Compound & Symmetry & Method & Remark & Mixing energy relative to Mg₂BiAsO₆ and Mg₂SbAsO₆ in the Cmcm structure [meV per atom] \\
\hline
Mg4BiSbAs2O12 & Amm2 & HSE06 & doubtful: it includes the strain energy of another functional's geometry & -2.017 \\